Simulation summary

the reaction MoOCl3* → MoCl3* + O* on Mo(110) precovered with 10.7 NH per nm², 1.12 nm² cell | rev-vdW-DF2 (remark: this method missed its lab check on clean surfaces' barriers; the layer rearranges into a higher form than its reference, and a lower one may exist; it may split as it lands; further bonds break past the saddle) | energy barrier for the surface reaction from the adsorbed initial state: 1.20 eV
reaction HCOOH* → HCO* + OH* on Ru(0001) precovered with 1.3 hfac per nm², 1.59 nm² cell, hfac: hexafluoroacetylacetonate | optB88-vdW//rev-vdW-DF2 (remark: the same calculation in rev-vdW-DF2 missed its lab check on clean surfaces' barriers; an adsorbed state may be short-lived) | energy barrier for the surface reaction from the adsorbed initial state: 0.45 eV
Ir(Me-amd)(CO)2(ads) → Ir(CH3NC(CH3)NCH2)(CO)2(ads) + H(ads) on the Ir(111) surface precovered with 11.2 Al atoms per nm², 1.61 nm² cell, Me-amd: N,N'-dimethylacetamidinate | r2SCAN+rVV10//rev-vdW-DF2 (remark: the same calculation in rev-vdW-DF2 missed its lab check on clean surfaces' barriers; the surface itself rearranges; an adsorbed state may be short-lived; the barrier may be far too high, as the path may not begin at the reactant's lowest pose; the search may have missed a lower arrangement of the layer; only an estimate, as no saddle converged) | energy barrier for the surface reaction from the adsorbed initial state: 1.55 eV
reaction Al(CH3CH(CH2)CH3)3* → Al(CH3CH(CH2)CH3)2* + CH3CH(CH2)CH3* on Al/Ni-terminated NiAl(110) precovered with 1.8 acac per nm², 1.64 nm² cell, acac: acetylacetonate | RPBE//rev-vdW-DF2 (remark: the reactant is unbound in this method, so this means little) | energy barrier for the surface reaction from the adsorbed initial state: 0.16 eV